Simulation summary

* Cs2MgSnCl6 in Fm-3m: PBEsol electron effective mass m* 0.44 m₀
* orthorhombic Ir₅Tl in Cmmm, #65, with the lattice vectors of Pt₅Tl: PET-OMat-S (machine-learned potential) frequency of the lowest Γ-point optical mode (negative values denote imaginary frequencies) 30.74 cm⁻¹